r2SCAN meta-GGA run on monoclinic Au2Ca5 in C2/c, monoclinic, (111)-oriented surface finished: surface energy = 0.6 J/m2
r2SCAN meta-GGA run on monoclinic TcW18Zn17N36 in Cm, monoclinic, (201)-oriented surface (remark: perhaps lowered by a distortion) finished: surface energy = 2.0 J/m2
r2SCAN meta-GGA run on tetragonal Mo3B2 in P4/mbm, tetragonal, (201)-oriented surface finished: surface energy = 2.8 J/m2
r2SCAN meta-GGA run on rhombohedral Pd5CeAs in R-3, rhombohedral, (01-18)-oriented surface finished: surface energy = 1.3 J/m2
r2SCAN meta-GGA run on cubic Hf4N in Pm-3m, cubic, (211)-oriented surface finished: surface energy = 2.2 J/m2
r2SCAN meta-GGA run on cubic Pd4EuPr in F-43m, cubic, (211)-oriented surface finished: surface energy = 1.3 J/m2
r2SCAN meta-GGA run on orthorhombic IrTi3N in Cmcm, orthorhombic, (001)-oriented surface finished: surface energy = 2.4 J/m2
r2SCAN meta-GGA run on Y2C3 in I-43d, (110) surface finished: surface energy = 1.1 J/m2
r²SCAN+rVV10 run on orthorhombic InHg2Br in Cmcm, orthorhombic, (001)-oriented surface finished: surface energy = 0.3 J/m2
r²SCAN+rVV10 run on Zr3BeP2 in Pnma, (102) surface finished: surface energy = 2.1 J/m2
r2SCAN meta-GGA run on cubic Rh2HfGd in Fm-3m, cubic, (211)-oriented surface (remark: perhaps lowered by a distortion) finished: surface energy = 1.3 J/m2
r2SCAN meta-GGA run on Cs12Hg11CdSb12Se36 in Cm, (11-1) surface finished: surface energy = 0.1 J/m2
r2SCAN meta-GGA run on orthorhombic InAuSr in Pnma, orthorhombic, (100)-oriented surface finished: surface energy = 0.8 J/m2
r2SCAN meta-GGA run on tetragonal Ag8Y in I4/mmm, tetragonal, (301)-oriented surface finished: surface energy = 0.9 J/m2
r2SCAN meta-GGA run on rhombohedral Al4Co5Mn in R-3m, rhombohedral, (11-20)-oriented surface finished: surface energy = 2.4 J/m2
DFT (PBEsol) run on orthorhombic ReW2Ti in Immm, orthorhombic, (015)-oriented surface finished: surface energy = 3.7 J/m2
r2SCAN meta-GGA run on tetragonal Mo5Ta7 in P4/mmm, tetragonal, (111)-oriented surface finished: surface energy = 2.9 J/m2
r2SCAN meta-GGA run on orthorhombic Pd5BaSi2 in Immm, orthorhombic, (103)-oriented surface finished: surface energy = 1.0 J/m2
r2SCAN meta-GGA run on orthorhombic TiZrN in Pmmn, orthorhombic, (001)-oriented surface finished: surface energy = 1.9 J/m2
r2SCAN meta-GGA run on Ba11Sr4ScO16 in I4/mmm, (100) surface finished: surface energy = 0.4 J/m2
r2SCAN meta-GGA run on Sc2O in I41/amd, (001) surface finished: surface energy = 1.2 J/m2
r2SCAN meta-GGA run on L10-ordered IrMn, (101)-oriented surface finished: surface energy = 2.4 J/m2
r2SCAN meta-GGA run on Hf5Si4 in P41212, (111) surface finished: surface energy = 2.2 J/m2
r²SCAN+U+rVV10 run on orthorhombic CaTiO3 in Pnma, (100) surface finished: surface energy = 1.4 J/m2